r²SCAN gives Cu3Sc5 (space group P4/mmm, No. 123) a nearest neighbours (Sc–Cu) of 2.79 Å.
r2SCAN+rVV10 predicts that As2BaSi (space group I-42d, No. 122) has a nearest neighbours (Si–As) of 2.36 Å and a nearest neighbours (Ba–As) of 3.30 Å.
r2SCAN+rVV10 predicts that P2S8Ti (space group P-4n2, No. 118) has a nearest neighbours (P–S) of 1.98 Å, a nearest neighbours (S–S) of 2.03 Å and a nearest neighbours (Ti–S) of 2.49 Å.
r²SCAN predicts that AgAu2 (space group I41/amd, No. 141) has a nearest neighbours (Ag–Ag) of 2.89 Å, a nearest neighbours (Ag–Au) of 2.90 Å and a nearest neighbours (Au–Au) of 2.90 Å.
r²SCAN gives Ga4La2ScZn3 (space group P-4m2, No. 115) a nearest neighbours (Zn–Ga) of 2.48 Å, a nearest neighbours (Sc–Ga) of 2.71 Å and a nearest neighbours (La–Zn) of 3.30 Å.
r2SCAN+rVV10 gives Ca4NSbTe (space group Cmcm, No. 63) a nearest neighbours (Ca–N) of 2.38 Å, a nearest neighbours (Ca–Sb) of 3.18 Å and a nearest neighbours (Ca–Te) of 3.22 Å.
r2SCAN+rVV10 gives Rb2NbBr5Cl (space group I4mm) a nearest neighbours (Nb–Cl) of 2.37 Å, a nearest neighbours (Nb–Br) of 2.53 Å and a nearest neighbours (Rb–Br) of 3.64 Å.
r2SCAN+rVV10 gives C21H14IN (space group P-1) a nearest neighbours (C–H) of 1.08 Å, a nearest neighbours (C–N) of 1.16 Å, a nearest neighbours (C–C) of 1.37 Å and a nearest neighbours (C–I) of 2.09 Å.